Calculated properties

Within harmonic transition-state theory on rev-vdW-DF2, the reaction SiH2I2* → SiH2I* + I* on Si-terminated CoSi2(111) precovered with 2.7 Me-amd per nm² (1.49 nm² cell, Me-amd: N,N'-dimethylacetamidinate) (remark: this method missed its lab check on clean surfaces' barriers; the layer has a lower arrangement that the search missed; the barrier may be too low, as DFT didn't follow the whole path) is found to have a log10(kf/s⁻¹) at 200 °C of 9.7, a log10(kf/s⁻¹) at 300 °C of 10.2, a log10(kf/s⁻¹) at 400 °C of 10.5 and a common logarithm of the reaction probability per surface collision from the gas phase at 300 °C, layer blocking not included of -0.5.
As_Ga near the Al2O3/GaAs(001) interface with As termination of the GaAs (8.1 Å toward the GaAs interior from interface 2, at the lower, As-terminated (001) face of GaAs against Al2O3, 4 As neighbour shell) was studied in HSE06 (remark: one site in one model), where its total spin magnetic moment (q = +2) equals 0.00 Bohr magnetons, its shortest bond length of the As atom, to As, charge state +2 equals 2.470 angstrom and its IAO partial charge on As (charge state +2) equals 0.30 e.